At the PBEsol level, FeCoNi (space group P3m1) (+3% uniaxial strain along [0001]) shows a mean transverse normal strain of -0.613 %.
According to PBEsol, InGaPSb (space group R3m) ([11-20] axis strained uniaxially by +3%) has a mean transverse normal strain of -0.930 %.
According to PBE, Hf3Nb3Al2C4 (space group P-3m1) ([0001] axis strained uniaxially by +0.75%) has a mean transverse normal strain of -0.162 %.
According to PBEsol, K2O6BrCl (space group R3m) (+1.2% uniaxial strain along [1-100]) has a mean transverse normal strain of -0.420 %.